First-principles data

formula	system	method	remark	change in adsorption energy from the clean surface (positive if weaker) [eV]
N2 adsorbed on Ru(0001) precovered with 1.9 (Cp) per nm²	1.59 nm² cell	RPBE//rev-vdW-DF2	the same calculation in rev-vdW-DF2 missed its lab check on clean surfaces; the clean surface's cell may differ in width	0.07
F-precovered Mo(321) (10.8 F per nm²) with adsorbed Al(CH3)3	1.11 nm² surface supercell	rev-vdW-DF2	this method missed its lab check on clean surfaces; a pose with a barely broken bond is lower; an adsorbed state may be short-lived; it may split as it lands; it binds differently on the clean surface	1.88
Cl-precovered Rh(211) (5.6 Cl per nm²) with adsorbed CHOH	1.07 nm² surface supercell	rev-vdW-DF2	this method missed its lab check on clean surfaces; an adsorbed state may be short-lived	0.41
Co(CO)3(NO) on Co/Si-terminated CoSi(100) with 12.8 preadsorbed H atoms/nm²	1.17 nm² surface supercell	r2SCAN+rVV10//rev-vdW-DF2	the same calculation in rev-vdW-DF2 missed its lab check on clean surfaces; the layer rearranges into a higher form than its reference, and a lower one may exist; an adsorbed state may be short-lived; it may split as it lands; a pose with a barely broken bond is lower; the slab's lower magnetic state isn't used	1.22
H2 adsorbed on Ir(111) precovered with 2.5 Me-amd per nm²	1.61 nm² cell, Me-amd: N,N'-dimethylacetamidinate	RPBE//rev-vdW-DF2	the same calculation in rev-vdW-DF2 missed its lab check on clean surfaces; the clean surface's cell may differ in width	0.02
Si3H8/Si-terminated TaSi2(10-12) with an Cl precoverage of 7.9 nm⁻²	1.53 nm² surface supercell	rev-vdW-DF2	this method missed its lab check on clean surfaces; the surface itself rearranges; the layer rearranges into a lower form than its reference; an adsorbed state may be short-lived; it may split as it lands; may include a further rebuilding of the surface; the clean surface was searched harder than the layer; it binds differently on the clean surface	0.74
MoBr4 at Si-terminated MoSi2(112) (tetragonal polymorph) precovered by 6.5 CH3 per nm²	1.24 nm² surface supercell	optB88-vdW//rev-vdW-DF2	the same calculation in rev-vdW-DF2 missed its lab check on clean surfaces; the surface itself rearranges; the layer rearranges into a higher form than its reference, and a lower one may exist; an adsorbed state may be short-lived; it may split as it lands; the layer has a lower arrangement that the search missed; may include a further rebuilding of the surface; it binds differently on the clean surface	2.62